First-principles data

GGA-PBE predicts that SrZn3Cu2 (P6/mmm) (remark: doubtful: it includes the strain energy of another functional's geometry) has a formation energy referenced to the P6/mmm phases of SrCu5 and SrZn5 of -15.16 meV per atom.